amorphous SiO2 with 4.1 OH per nm², reaction Mo(MeCp)(CO)2(NO) → Mo(MeCp)(CO)(NO)* + CO (Mo(MeCp)(CO)2(NO) = dicarbonyl(methylcyclopentadienyl)(nitrosyl)molybdenum) at a full inhibitor layer of (dimethylamino)trimethylsilane (bound by SiMe3(NMe2) + H* → SiC3H9* + C2H7N; 2.8 per nm²), 1.45 nm² cell by HSE06-D3(BJ)//r²SCAN+rVV10 (remark: not checked against measurements; one patch of a glass that a learned potential made; the slab has a lower form) → transition-state energy (relative to the separated reactants) 1.91 eV, activation barrier (from the adsorbed state) 2.55 eV, shift of the transition-state energy by the inhibitor (inhibited less uninhibited surface, each at its best site) 1.12 eV, reaction energy (from the separated reactants to the adsorbed products) 1.49 eV, reaction energy (from the separated reactants to the separated products) 1.63 eV
bare Ru(0001), reaction CCTBA → C12H9Co2O6* + H* (by C-H scission; CCTBA = dicobalt hexacarbonyl tert-butylacetylene) at a full inhibitor layer of aniline (bound by aniline → C6H6N* + ½ H2; 1.9 per nm²), 1.57 nm² cell, gas at 10 Pa by transition-state theory on r²SCAN+rVV10 (remark: not checked against measurements; from a constrained structure, not a true saddle; other bonds change too; the inhibitors move aside, over an unknown barrier; the top may be a constrained point on the way into the layer; with estimated vibrations) → log10 of the prefactor of the reaction from the adsorbed state in s⁻¹ (250 °C) 9.7, log10 of the rate constant of the reaction from the adsorbed state in s⁻¹ (250 °C) 9.6
amorphous Al₂O₃ with 7.2×10¹⁴ OH/cm², reaction C10H23OSi* + H2 → C10H24OSi + H* at a full inhibitor layer of (dimethylamino)dimethyl(octyl)silane (bound by SiMe2(nOct)(NMe2) + H* → SiC10H23* + C2H7N; 2.7 per nm²), 1.11 nm² surface unit cell, gas-phase pressure of 10 Pa by transition-state theory on ωB97M-V//r²SCAN+rVV10 (remark: r2SCAN+rVV10 missed its lab check on layers' densities and losses; one patch of a glass that a learned potential made; the slab has a lower form) → Arrhenius activation energy of desorption of the gaseous product (250 °C) 1.19 eV, log10 of the rate constant of desorption of the gaseous product in s⁻¹ (250 °C) 9.5
clean (100) surface of TiN, reaction MoCl5 → MoCl4* + Cl* at a full inhibitor layer of isopropanol (bound by iPrOH → C3H7O* + ½ H2; 5.0 per nm²), 1.78 nm² surface unit cell by r²SCAN+rVV10 (remark: not checked against measurements; from a constrained structure, not a true saddle) → transition-state energy (relative to the separated reactants) -1.97 eV, shift of the transition-state energy by the inhibitor (inhibited less uninhibited surface, each at its best site) 3.66 eV
clean Cu(111), reaction [C6H5N]H* + Ta(NMe2)5 → [C6H5N]Ta(NMe2)4* + HNMe2 (Ta(NMe2)5 = pentakis(dimethylamido)tantalum) at a full inhibitor layer of aniline (bound by aniline → C6H6N* + ½ H2; 5.4 per nm²), 1.48 nm² surface unit cell, gas-phase pressure of 10 Pa by transition-state theory on rev-vdW-DF2//r²SCAN+rVV10 (remark: not checked against measurements; a lower path may exist; an inhibitor lifts off the surface, over an unknown barrier; from a constrained structure, not a true saddle; includes a rearrangement of the surface; its electronic state is in doubt; the final products' energy is unknown; with estimated vibrations) → log10 of the net rate per site in s⁻¹, ignoring competing reactions (150 °C) -93.3, log10 of the net rate per site in s⁻¹, ignoring competing reactions (250 °C) -75.8, log10 of the net rate per site in s⁻¹, ignoring competing reactions (350 °C) -63.9
clean W(110), TaCl5 adsorbed on a full inhibitor layer of butanethiol (bound by BuSH → C4H9S* + ½ H2; 6.1 per nm²), less one molecule per cell,, 1.48 nm² surface unit cell by transition-state theory on optB88-vdW//r²SCAN+rVV10 (remark: not checked against measurements; it binds more strongly between the inhibitors; rates may be too high at low temperature; the adsorbed precursor is ionized, so this holds only at about one per cell; the reference layer relaxed to a lower form; with estimated vibrations) → Arrhenius activation energy of molecular desorption (400 °C) 0.98 eV, log10 of the rate constant of molecular desorption in s⁻¹ (250 °C) 7.2, log10 of the rate constant of molecular desorption in s⁻¹ (400 °C) 9.4, log10 of the rate constant of molecular desorption in s⁻¹ (550 °C) 10.7
amorphous HfO₂ (6.7 OH/nm²) after the reaction O-H* + Ru(PhEt)(Et-chd) → O-Ru(PhEt)(Et-chd·H)*, reaction Ru(PhEt)(Et-chd·H)* + H2 → RuH(PhEt)* + Et-chd·H2, 1.19 nm² surface unit cell by r²SCAN+rVV10 (remark: not checked against measurements; a lower path may exist; one patch of a glass that a learned potential made; the precursor's own reaction is doubtful; the saddle may be that of another motion) → activation barrier (from the adsorbed state) 1.07 eV, transition-state energy (relative to the separated reactants) 0.93 eV
Si(100)-2×1 with mixed OH/H dimers (one OH and one H each, OH all on the same side of the row) vs a-SiO₂ (4.1 OH nm⁻²), initial uptake of methoxo(methyl)bis(methylcyclopentadienyl)hafnium with no inhibitor, precursor pressure of 10 Pa by transition-state theory on HSE06-D3(BJ)//r²SCAN+rVV10 (no better than guessing on published processes) (remark: r2SCAN+rVV10 missed its lab check on sticking probabilities; first steps on ideal surfaces, not a film's selectivity; one patch of a glass that a learned potential made; the reference surface relaxed to a lower form; the slab has a lower form; this approach missed its lab check on selectivity) → log10 of the uptake rate on hydroxylated Si over that on SiO2 (150 °C) -1.2, log10 of the uptake rate on hydroxylated Si over that on SiO2 (250 °C) -2.2, log10 of the uptake rate on hydroxylated Si over that on SiO2 (350 °C) -2.2
amorphous Si3N4 with 4.3 NH2 and 4.3 NH per nm², carrying the product of N-H* + Ru(cymene)(chd) → N-Ru(cymene)(chd·H)*, reaction Ru(cymene)(chd·H)* + H2 → Ru(chd·H)(H2)* + cymene (with the co-reactant's H-H bond parted), 1.16 nm² surface unit cell, gas-phase pressure of 10 Pa by transition-state theory on ωB97M-V//r²SCAN+rVV10 (remark: not checked against measurements; a lower path may exist; crowded by its periodic images; its edge-sharing tetrahedra may be unusually reactive; one patch of a glass that a learned potential made; the reference surface relaxed to a lower form; the saddle covers only part of the step; the slab has a lower form; the surface rearranged as it relaxed; with estimated vibrations) → Arrhenius activation energy of the reaction from the adsorbed state (250 °C) 0.83 eV, log10 of the rate constant of the reaction from the adsorbed state in s⁻¹ (250 °C) 3.5, log10 of the reverse rate constant in s⁻¹ (250 °C) 2.3, log10 of the reaction probability per collision (250 °C) -9.9
amorphous WO₃ with a surface OH density of 4.1 per nm², a proxy for native tungsten oxide, with the product of O-H* + MoOF₄ → O-MoOF₃* + HF in place, H2 adsorbed, 1.46 nm² surface unit cell, gas-phase pressure of 10 Pa by transition-state theory on HSE06-D3(BJ)//r²SCAN+rVV10 (remark: not checked against measurements; one patch of a glass that a learned potential made; the precursor's own reaction is doubtful) → log10 of the equilibrium fractional coverage by the intact molecule, ignoring reactions (250 °C) -7.8
a-MoO₃ surface (4.1 OH nm⁻²) representing the native oxide of molybdenum, reaction O-H* + Ru(EtCp)(dmpd) → O-Ru(dmpd)* + EtCpH (Ru(EtCp)(dmpd) = (2,4-dimethylpentadienyl)(ethylcyclopentadienyl)ruthenium), 1.46 nm² surface unit cell, gas-phase pressure of 10 Pa by transition-state theory on r²SCAN+rVV10 (remark: this method missed its lab check on sticking probabilities; a spin crossing wasn't calculated; an approximate top, which may be no true saddle; an electron probably moves on adsorption; its electronic state is in doubt; one patch of a glass that a learned potential made; the adsorbed molecule is an ion; the path was followed in a higher electronic state; with estimated vibrations) → log10 of the prefactor of the reaction from the adsorbed state in s⁻¹ (250 °C) 11.6, log10 of the rate constant of the reaction from the adsorbed state in s⁻¹ (250 °C) -3.3
bare Mo(110), reaction [C6H5N]H* + AlCl3 → [C6H5N]AlCl2* + HCl at a full inhibitor layer of aniline (bound by aniline → C6H6N* + ½ H2; 2.6 per nm²), 1.54 nm² cell, gas at 10 Pa by transition-state theory on r²SCAN+rVV10 (remark: not checked against measurements; from a constrained structure, not a true saddle; the products lie above the transition state; with estimated vibrations) → log10 of the net rate per site in s⁻¹, ignoring competing reactions (150 °C) -13.9, log10 of the net rate per site in s⁻¹, ignoring competing reactions (250 °C) -8.3, log10 of the net rate per site in s⁻¹, ignoring competing reactions (350 °C) -4.6
OH-terminated 4H-SiC(0001) (one OH per surface Si atom), reaction O-H* + Ru(PhEt)(Et-chd) → O-Ru(PhEt)(Et-chd·H)* (Ru(PhEt)(Et-chd) = (1-ethyl-1,4-cyclohexadiene)(ethylbenzene)ruthenium), 0.98 nm² surface unit cell by r²SCAN+rVV10 (remark: this method missed its lab check on barriers; a lower path may exist; crowded by its periodic images; on the hexagonally stacked one of this polytype's two terraces) → activation barrier (from the adsorbed state) 2.01 eV, transition-state energy (relative to the separated reactants) 1.11 eV
θ-TaN(0001) terminated by a full layer of NH at the next N sites, reaction N-H* + SiMe3(NMe2) → N-SiMe3* + HNMe2 (SiMe3(NMe2) = (dimethylamino)trimethylsilane), 0.89 nm² surface unit cell by r²SCAN+rVV10 (remark: a structure isn't fully relaxed) → length of the new Si-N bond in the product 1.73 Å
Si(100)-(2×1):Cl with one Cl per dimer atom, reaction Ru(PhEt)(Et-chd) → Ru(PhEt)* + Et-chd (Ru(PhEt)(Et-chd) = (1-ethyl-1,4-cyclohexadiene)(ethylbenzene)ruthenium), 1.18 nm² surface unit cell by r²SCAN+rVV10 (remark: not checked against measurements) → reaction energy (from the separated reactants to the adsorbed products) 0.69 eV, reaction energy (from the separated reactants to the separated products) 1.20 eV, desorption energy of the gaseous product 0.51 eV
bare Pt(111), reaction [C5H4N]* + Hf(NMe2)4 → NMe2* + [C5H4N]Hf(NMe2)3* (Hf(NMe2)4 = tetrakis(dimethylamido)hafnium) at a full inhibitor layer of pyridine (bound by pyridine → C5H4N* + ½ H2; 4.2 per nm²), 1.67 nm² cell, gas at 10 Pa by transition-state theory on rev-vdW-DF2//r²SCAN+rVV10 (remark: not checked against measurements; from a constrained structure, not a true saddle; with estimated vibrations) → log10 of the rate constant of the reaction from the adsorbed state in s⁻¹ (250 °C) -26.3
hydroxylated wurtzite ZnO(0001), with 5.6 bridging OH per nm², reaction [C6H6N]* + Ru(EtCp)2 → EtCp* + [C6H6N]Ru(EtCp) (Ru(EtCp)2 = bis(ethylcyclopentadienyl)ruthenium) at a full inhibitor layer of aniline (bound by aniline + OH* → C6H6N* + H2O; 4.9 per nm²), 1.44 nm² cell by optB88-vdW//r²SCAN+rVV10 (remark: not checked against measurements; a surface atom is drawn up, over an unknown barrier; from a constrained structure, not a true saddle; the polar slab has an unscreened field) → transition-state energy (relative to the separated reactants) 4.59 eV, activation barrier (from the adsorbed state) 5.57 eV
hydroxylated monoclinic ZrO2(-111), with 4.5 bridging OH per nm², carrying the product of O-H* + Mo(NtBu)2(NMe2)2 → O-Mo(NtBu)2(NMe2)* + HNMe2, reaction Mo(NtBu)2(NMe2)* + H2 → MoH(NtBu)(NHtBu)(NMe2)*, 1.33 nm² surface unit cell, gas-phase pressure of 10 Pa by transition-state theory on HSE06-D3(BJ)//r²SCAN+rVV10 (remark: not checked against measurements; the product can fall back, so it assumes a further step that takes 1 s; with estimated vibrations) → log10 of the net rate per site in s⁻¹, ignoring competing reactions (150 °C) -16.9, log10 of the net rate per site in s⁻¹, ignoring competing reactions (250 °C) -13.8, log10 of the net rate per site in s⁻¹, ignoring competing reactions (350 °C) -13.3, log10 of the net rate per site in s⁻¹, ignoring competing reactions (450 °C) -13.1
disordered RuO2 layer on Ru(0001), with 3.8 OH per nm² (a model of ruthenium's native oxide), carrying the product of MoCl5 → MoCl4* + Cl*, reaction MoCl4* + H2 → MoHCl3* + HCl, 1.57 nm² surface unit cell, gas-phase pressure of 10 Pa by transition-state theory on optB88-vdW//r²SCAN+rVV10 (remark: not checked against measurements; a lower path may exist; a structure isn't fully relaxed; its electronic state is in doubt; one patch of a glass that a learned potential made; the precursor's own reaction is doubtful) → log10 of the net rate per site in s⁻¹, ignoring competing reactions (150 °C) -13.1, log10 of the net rate per site in s⁻¹, ignoring competing reactions (250 °C) -9.5, log10 of the net rate per site in s⁻¹, ignoring competing reactions (350 °C) -7.1, log10 of the net rate per site in s⁻¹, ignoring competing reactions (450 °C) -5.4